Simulation summary

## Ca7ZnF16 [Fm-3m], no spin
PBE0 results
crystallographic density Dx: 3.41 g/cm^3

## Nb3Pd [Pm-3n]
r2SCAN results
calculated electronic band gap: 0.00 eV

## CaLaMnSbO6 [Pc], neutral vacant manganese site (VMn)
r²SCAN+U results
change in total supercell magnetisation on introducing a vacancy: 5 μ_B

## CaMnSnO4 [Pnma]
r²SCAN+U results
V/N: 12.6 Å^3/atom

## LaPdIn2(1 1 2) slab [Cmcm]
r2SCAN results
WF: 3.67 eV

## In3Se2S2 [C2/m]
r²SCAN+rVV10 results
shear modulus G: 15 GPa
Young's modulus of elasticity: 41 GPa

## O1-nickel dioxide [P-3m1], copper on the nickel site (CuNi)
the study of a defect (r²SCAN+rVV10, against HSE06's band edges) results
defect formation energy at mid-gap under the most favorable growth conditions: 1.20 eV

## Sc3Sb2Se [P-3m1]
r2SCAN results
elongation of the equilibrium crystal habit: 1.01
flatness of the equilibrium crystal habit: 1
relative area of the most exposed facet family in the Wulff construction: 99 %
Wulff-averaged surface energy: 0.53 J/m2
formation energy of a 5-nanometer particle: -1.228 eV per atom
Wulff crystal sphericity: 0.81

## Pd2SnSb [P-6m2], (10-10) surface
RPBE results
remark: on the Sn side of (10−10), next to Pd and Sn
RPBE dissociative adsorption energy of O2 (adjacent fragments): -2.35 eV

## Gd7ScV8F48 [Fm-3m]
r²SCAN+U results
calculated electronic band gap: 1.71 eV

## sodalite-type Sr4Al6O12S
r2SCAN results
ΔEf: -3.24 eV per atom

## ThTaB4 [Cmmm], (010) surface
r²SCAN+rVV10 results
WF: 2.94 eV

## InAsS3(0 1 0) slab [Cmc21]
r²SCAN+rVV10 results
electron affinity (semilocal DFT): 4.89 eV
semilocal ionization energy: 6.04 eV

## SmGaTe2 [R-3m]
HSE06 results
remark: 4f levels left out
calculated min. direct gap: 1.32 eV

## Mg32Si15Sb [Im-3m]
r²SCANh results
ΔEf: -0.22 eV per atom

## Hf3ZrO [R-3]
r2SCAN results
crystallographic density Dx: 11.55 g/cm^3
E_compound − E_competing phases: 16 meV per atom
E_coh per atom: 6.71 eV per atom
Fermi-level density of states: 0.40 per eV per atom